{"formula": "interstitial O in a stack of amorphous HfO2 between TiN(001) electrodes with 5.2 more O per nm²", "case": "9.4 Å from the electrode's outer plane at interface 2, in the amorphous HfO2, 8.6×10¹³ per cm²", "xc": "r²SCAN", "remark": "one site in one model; includes a wider rearrangement of the stack; a lone defect's would differ; only one void was searched; not checked against measurements", "defect formation energy for electrons exchanged with the electrode Fermi level, with respect to O₂ molecules [eV]": -0.85}